Calculated properties

Within r²SCAN, Zr6FeSb2 (space group P-62m) is found to have an electronic density of states near the Fermi level (within about 0.4 eV) of 0.904 states/eV per atom.

InAlGaNAs2 (space group P1) was studied in HSE, where its electronic density of states near the Fermi level (within about 0.4 eV) equals 0.037 states/eV per atom.

Within r²SCAN, a neutral Ag interstitial in Ag4Al3 (space group R3m) (28-atom cell) (remark: doubtful) is found to have an electronic density of states near the Fermi level (within about 0.4 eV) of 0.239 states/eV per atom.

Within HSE, a neutral Ir-on-La antisite in LaIrAl6 (space group P4/mmm) (32-atom cell) is found to have an electronic density of states near the Fermi level (within about 0.4 eV) of 0.356 states/eV per atom.

Within LDA, Zr2CuS4 (space group I4_1/amd) is found to have an electronic density of states near the Fermi level (within about 0.4 eV) of 0.385 states/eV per atom.

Within rev-vdW-DF2, a V_Te^× center in PdBiTe (space group P2_13) (cell size N_atoms = 24) is found to have an electronic density of states near the Fermi level (within about 0.4 eV) of 0.466 states/eV per atom.

Ru substituting for Co in TaMnCoGa (space group F-43m) (1 in 8) was studied in GGA-PBEsol, where its electronic density of states near the Fermi level (within about 0.4 eV) equals 0.821 states/eV per atom.

Within r²SCAN, a Se_Te center in Zr3Te (space group P4/mmm) (site fraction 1/8) is found to have an electronic density of states near the Fermi level (within about 0.4 eV) of 0.832 states/eV per atom.

Within rVV10, Be substituting for Te in hexagonal GaTe (space group P63/mmc) (6.25% Be) is found to have an electronic density of states near the Fermi level (within about 0.4 eV) of 0.215 states/eV per atom.

Within r2SCAN-L, a V_Ga^× center in InGaS2 (space group I4/mcm) (cell size N_atoms = 32) is found to have an electronic density of states near the Fermi level (within about 0.4 eV) of 0.340 states/eV per atom.

Within r²SCAN, an As_Si center in A15 Nb3Si (site fraction 1/8) is found to have an electronic density of states near the Fermi level (within about 0.4 eV) of 0.992 states/eV per atom.

Within BEEF-vdW, a N_i^× center in IrCo6Pt (space group P-6m2) (cell size N_atoms = 24) is found to have an electronic density of states near the Fermi level (within about 0.4 eV) of 1.046 states/eV per atom, a spin polarization around the Fermi energy of -39.58 % and a largest on-site spin moment of 1.764 μ_B.

Within HSE, Ca3Pt6PdB2 (space group C2/m) is found to have an electronic density of states near the Fermi level (within about 0.4 eV) of 0.189 states/eV per atom.

Within GGA-PBEsol, Sc2FeRu3C2P2 (space group Cm) is found to have an electronic density of states near the Fermi level (within about 0.4 eV) of 0.449 states/eV per atom and an excess enthalpy over a mechanical mixture of Cmcm ScFe2CP and Cmcm ScRu2CP of 11.77 meV per atom.

In4Ga11GeP4Sb12 (space group Cm) was studied in vdW-DF-C09, where its electronic density of states near the Fermi level (within about 0.4 eV) equals 0.117 states/eV per atom.

A N_i^× center in MnPt5P (space group P4/mmm) (cell size N_atoms = 28) was studied in r²SCAN, where its electronic density of states near the Fermi level (within about 0.4 eV) equals 0.360 states/eV per atom, its spin polarization around the Fermi energy equals 8.72 %, its net spin magnetisation per cell equals 18.35 μ_B and its largest on-site spin moment equals 4.271 μ_B.

Within LDA, CaCuSn (space group Pnma) is found to have an electronic density of states near the Fermi level (within about 0.4 eV) of 0.436 states/eV per atom.

La4Pd4Zn3Sn (space group Pm) was studied in SOGGA, where its electronic density of states near the Fermi level (within about 0.4 eV) equals 0.580 states/eV per atom.

Within HSE, a neutral C interstitial in FeIrB (space group Fdd2) (24-atom cell) is found to have an electronic density of states near the Fermi level (within about 0.4 eV) of 0.234 states/eV per atom, a spin polarization around the Fermi energy of -19.77 %, a net spin magnetisation per cell of 22.65 μ_B and a largest on-site spin moment of 3.221 μ_B.

Within r²SCAN, Pd substituting for Ni in Y2PtNiC (space group P4/mmm) (1 in 6) is found to have an electronic density of states near the Fermi level (within about 0.4 eV) of 0.466 states/eV per atom.

A Ga_Ni center in ZrNi2Si2 (space group I4/mmm) (site fraction 1/10) was studied in GGA-PBEsol, where its electronic density of states near the Fermi level (within about 0.4 eV) equals 0.478 states/eV per atom.

Within GGA-PBEsol, a Fe_Ga center (site 3 of 8) in Ga8N3P3Sb2 (space group Cm) (doped with 12.5% iron) is found to have an electronic density of states near the Fermi level (within about 0.4 eV) of 0.268 states/eV per atom, a spin polarization around the Fermi energy of -51.67 %, a net spin magnetisation per cell of 3.141 μ_B and a largest on-site spin moment of 2.661 μ_B.

A V_Al^× center in EuGa2Al2 (space group I4/mmm) (cell size N_atoms = 25) was studied in PBEsol+SOC, where its electronic density of states near the Fermi level (within about 0.4 eV) equals 1.047 states/eV per atom, its net spin magnetisation per cell equals 34.22 μ_B, its largest on-site spin moment equals 6.494 μ_B and its maximum absolute local orbital moment equals 0.338 μ_B.

NbMoPt2Al4 (space group Pmm2) was studied in HSE, where its electronic density of states near the Fermi level (within about 0.4 eV) equals 0.462 states/eV per atom.